a-WO3 surface (4.1 OH nm⁻²) representing the native oxide of tungsten, reaction Mo(CO)6 → Mo(CO)5* + CO, lateral cell area: 1.46 nm² by r2SCAN+rVV10 (remark: not checked against measurements; one patch of a glass that a learned potential made) -> ΔE_rxn (separated reactants → adsorbed products) 0.25 eV, ΔE_rxn (separated reactants → separated products) 0.51 eV, desorption energy of the gaseous by-product 0.26 eV
SiC (4H polytype, (0001) surface, each top Si singly H-terminated), etch step (*C)2SiH2 + H(g) → (*C)SiH2• + *CH (H• breaking the Si-C back bond, from the C side; once the site has reacted with 1 H2), periodic slab with a lateral area of 0.98 nm² by HSE06-D3(BJ)//r2SCAN+rVV10 (remark: not checked against measurements; on the hexagonally stacked one of this polytype's two terraces; other bonds change too) -> relative energy of the product (separated reactants = 0) -0.08 eV
a shorted capacitor of polar (Pca21) Hf0.5Zr0.5O2 (001) between W(110) electrodes, 8 cation planes thick, ordered alloy, bcc W strained to fit the film, abrupt single-domain model, polarization counted from cubic fluorite, with W in place of all the outermost cations and 1 O added for each outermost cation at its top interface, at the bottom electrode by TASK on r2SCAN+rVV10 geometries (remark: the same calculation in r2SCAN+rVV10 missed its lab check; includes any change in the interface's bonding) -> change in electron Schottky barrier height on polarization reversal (P away from minus toward the electrode) -0.51 eV
one Cu atom on free-standing monolayer 1H-MoS2 with three empty S columns about one ring by HSE06+rVV10 on r2SCAN+rVV10 geometries (remark: not checked against measurements; leaving the opening costs more) -> trans-sheet penetration energy barrier measured from the as-landed position 1.51 eV
gaseous NbEtCl4, name: tetrachloro(ethyl)niobium by ωB97M-V without VV10//ωB97X-D3(BJ) -> permanent electric dipole moment 1.92 D
asymmetric 41.0° grain boundary (1 -11 7)/(3 -3 1) (Σ57) in fcc Cu by PBEsol + Landauer transport (remark: the same calculation in r2SCAN missed its lab check; a lower structure may exist) -> specific resistance (resistance × area) 0.191 fΩ m², mean electron reflectance with the (1 -11 7) grain as the incident side 18.7 %, mean electron reflectance with the (3 -3 1) grain as the incident side 17.6 %, area-normalized Landauer conductance 0.9488 ×10¹⁵ S/m²
Si-substituted GaN(0001) (one Si at the closest equivalent top-layer position with no bond to the reaction site, surface otherwise H-covered), reaction NH3(g) + CH3* → NH2* + CH4(g) (exchange with a surface group; the molecule's H atom bonds to the surface group's C atom, and the rest of the molecule stays on the surface) at a surface Ga atom, H-covered to 0.75 monolayer, next to an H-covered Ga, 1.05 nm² periodic surface cell by r2SCAN+rVV10 -> q_Bader of the reacting Ga atom at the TS 1.64 e, q_Bader of the reacting C atom at the TS -0.47 e, q_Bader of the reacting N atom at the TS -1.26 e, q_Bader of the reacting H atom at the TS 0.34 e
ZnO (P63mc) at a doping level of 1.2×10²¹ cm⁻³ (2.78% substitution of Zn by B), periodic neutral impurities, r2SCAN lattice of the undoped host, spin-orbit coupling neglected by HSE06 on r2SCAN geometries (remark: not checked against measurements) -> number of conduction electrons per impurity atom 1, theoretical undoped host band gap 2.514 eV